At the r2SCAN level, the Σ57 (445)[1-10] symmetric tilt grain boundary in fcc Rh shows a largest interstitial void radius, measured to the nearest nucleus of 2.17 angstrom.
At the r2SCAN level, the (313) TB in C54 TiSi2 (a, b, c in order of increasing length) shows a largest interstitial void radius, measured to the nearest nucleus of 2.30 angstrom.
At the r2SCAN level, the Σ3 (112)[1-10] symmetric tilt grain boundary in CsCl-type NiAl shows a largest interstitial void radius, measured to the nearest nucleus of 1.81 angstrom.
According to r2SCAN, the (33-67)[1-100] symmetric tilt grain boundary in hcp Ru has a largest interstitial void radius, measured to the nearest nucleus of 2.26 angstrom.